DFT results

With optB88-vdW//rev-vdW-DF2, we obtain for the reaction 2 Ni(tmeda)Cl2(g) + 4 Si2Cl6(g) → Ni2Si(s) + 2 tmeda(g) + 7 SiCl4(g) (tmeda: tetramethylethylenediamine) (remark: this method missed its lab check, putting depositions too far uphill) a reaction energy from total electronic energies of -3.07 eV, a Gibbs free energy change at 200 °C for gaseous reactants and products each at 1 bar of -5.35 eV, a Gibbs free energy change at 300 °C for gaseous reactants and products each at 1 bar of -5.75 eV and a Gibbs free energy change at 400 °C for gaseous reactants and products each at 1 bar of -6.14 eV.

Calculations on the reaction 4 Zn(C2H5)2(g) + MoBr4(g) → Mo(s) + 4 Zn(C2H5)Br(g) + 4 C2H4(g) + 2 H2(g) with RPBE//rev-vdW-DF2 (remark: this method missed its lab check, putting depositions too far uphill) yield a reaction energy from total electronic energies of -0.33 eV, a Gibbs free energy change at 200 °C for gaseous reactants and products each at 1 bar of -4.05 eV, a Gibbs free energy change at 300 °C for gaseous reactants and products each at 1 bar of -4.71 eV and a Gibbs free energy change at 400 °C for gaseous reactants and products each at 1 bar of -5.36 eV.

Calculations on the reaction Mo((CH3)3CN)2(N(CH3)2)2(g) + 2/3 Si3H8(g) → MoSi2(s) + (CH3)3CNH2(g) + CH3C(CH2)CH3(g) + 2 CH3NCH2(g) + 19/6 H2(g) + 1/2 N2(g) with optB88-vdW//rev-vdW-DF2 (remark: this method missed its lab check, putting depositions too far uphill) yield a reaction energy from total electronic energies of 1.11 eV, a Gibbs free energy change at 200 °C for gaseous reactants and products each at 1 bar of -3.08 eV, a Gibbs free energy change at 300 °C for gaseous reactants and products each at 1 bar of -3.86 eV and a Gibbs free energy change at 400 °C for gaseous reactants and products each at 1 bar of -4.64 eV.

With r2SCAN+rVV10//rev-vdW-DF2, we obtain for the reaction Rh(acac)(cod)(g) + 67/2 H2O2(g) → Rh(s) + 13 CO2(g) + 43 H2O(g) (acac: acetylacetonate, cod: 1,5-cyclooctadiene) (remark: this method missed its lab check, putting depositions too far uphill) a reaction energy from total electronic energies of -106.55 eV, a Gibbs free energy change at 200 °C for gaseous reactants and products each at 1 bar of -121.51 eV, a Gibbs free energy change at 300 °C for gaseous reactants and products each at 1 bar of -124.45 eV and a Gibbs free energy change at 400 °C for gaseous reactants and products each at 1 bar of -127.32 eV.

Calculations on the decomposition of Pt(PF3)4(g) into Pt(s) and 4 PF3(g) with r2SCAN+rVV10//rev-vdW-DF2 (remark: this method missed its lab check, putting depositions too far uphill) yield a reaction energy from total electronic energies of 2.51 eV, a Gibbs free energy change at 200 °C for gaseous reactants and products each at 1 bar of -0.03 eV, a Gibbs free energy change at 300 °C for gaseous reactants and products each at 1 bar of -0.50 eV and a Gibbs free energy change at 400 °C for gaseous reactants and products each at 1 bar of -0.97 eV.

With RPBE//rev-vdW-DF2, we obtain for the reaction Ru(CO)5(g) + 5/2 O2(g) → Ru(s) + 5 CO2(g) (remark: this method missed its lab check, putting depositions too far uphill) a reaction energy from total electronic energies of -12.13 eV, a Gibbs free energy change at 200 °C for gaseous reactants and products each at 1 bar of -12.48 eV, a Gibbs free energy change at 300 °C for gaseous reactants and products each at 1 bar of -12.57 eV and a Gibbs free energy change at 400 °C for gaseous reactants and products each at 1 bar of -12.67 eV.

Calculations on the reaction NiCp(NO)(g) + 1/2 Si2Cl6(g) + 9/2 H2(g) → NiSi(s) + CpH(g) + 3 HCl(g) + NH3(g) + H2O(g) with RPBE//rev-vdW-DF2 (remark: this method missed its lab check, putting depositions too far uphill) yield a reaction energy from total electronic energies of -2.03 eV, a Gibbs free energy change at 200 °C for gaseous reactants and products each at 1 bar of -1.87 eV, a Gibbs free energy change at 300 °C for gaseous reactants and products each at 1 bar of -1.94 eV and a Gibbs free energy change at 400 °C for gaseous reactants and products each at 1 bar of -2.00 eV.

With r2SCAN+rVV10//rev-vdW-DF2, we obtain for the reaction 3 Al(CH3)3(g) + 1/2 [ScBr3]2(g) → Al3Sc(s) + 3 C2H6(g) + 3 CH3Br(g) (remark: this method missed its lab check, putting depositions too far uphill) a reaction energy from total electronic energies of 2.10 eV, a Gibbs free energy change at 200 °C for gaseous reactants and products each at 1 bar of 1.89 eV, a Gibbs free energy change at 300 °C for gaseous reactants and products each at 1 bar of 1.79 eV and a Gibbs free energy change at 400 °C for gaseous reactants and products each at 1 bar of 1.72 eV.

With RPBE//rev-vdW-DF2, we obtain for the reaction 3 IrCp(CO)2(g) + 5/2 Si2H6(g) → Ir3Si5(s) + 3 CpH(g) + 6 CO(g) + 6 H2(g) (remark: this method missed its lab check, putting depositions too far uphill) a reaction energy from total electronic energies of -1.41 eV, a Gibbs free energy change at 200 °C for gaseous reactants and products each at 1 bar of -7.17 eV, a Gibbs free energy change at 300 °C for gaseous reactants and products each at 1 bar of -8.28 eV and a Gibbs free energy change at 400 °C for gaseous reactants and products each at 1 bar of -9.39 eV.

Calculations on the reaction Ir(CH2CHCH2)3(g) → Ir(s) + 3 CH2CCH2(g) + 3/2 H2(g) with r2SCAN+rVV10//rev-vdW-DF2 (remark: this method missed its lab check, putting depositions too far uphill) yield a reaction energy from total electronic energies of 3.78 eV, a Gibbs free energy change at 200 °C for gaseous reactants and products each at 1 bar of 0.56 eV, a Gibbs free energy change at 300 °C for gaseous reactants and products each at 1 bar of 0.01 eV and a Gibbs free energy change at 400 °C for gaseous reactants and products each at 1 bar of -0.55 eV.

With optB88-vdW//rev-vdW-DF2, we obtain for the reaction NiCp(NO)(g) + 2/3 Si3H8(g) → NiSi2(s) + 2 C2H2(g) + CO(g) + 5/3 H2(g) + NH3(g) (remark: this method missed its lab check, putting depositions too far uphill) a reaction energy from total electronic energies of 1.12 eV, a Gibbs free energy change at 200 °C for gaseous reactants and products each at 1 bar of -1.62 eV, a Gibbs free energy change at 300 °C for gaseous reactants and products each at 1 bar of -2.16 eV and a Gibbs free energy change at 400 °C for gaseous reactants and products each at 1 bar of -2.71 eV.

Calculations on the net ALD reaction NbCl5(g) + 13/4 SiH2Cl2(g) → NbSi2(s) + 13/2 HCl(g) + 5/4 SiCl4(g) with RPBE//rev-vdW-DF2 (remark: this method missed its lab check, putting depositions too far uphill) yield a reaction energy from total electronic energies of 2.89 eV, a Gibbs free energy change at 200 °C for gaseous reactants and products each at 1 bar of 0.96 eV, a Gibbs free energy change at 300 °C for gaseous reactants and products each at 1 bar of 0.58 eV and a Gibbs free energy change at 400 °C for gaseous reactants and products each at 1 bar of 0.20 eV.

With optB88-vdW//rev-vdW-DF2, we obtain for the reaction Ti(N(CH3)2)2Cl2(g) + 1/2 [AlCl3]2(g) + 3/2 H2(g) → TiAl(s) + 2 CH3NCH2(g) + 5 HCl(g) (remark: this method missed its lab check, putting depositions too far uphill) a reaction energy from total electronic energies of 9.45 eV, a Gibbs free energy change at 200 °C for gaseous reactants and products each at 1 bar of 6.40 eV, a Gibbs free energy change at 300 °C for gaseous reactants and products each at 1 bar of 5.84 eV and a Gibbs free energy change at 400 °C for gaseous reactants and products each at 1 bar of 5.28 eV.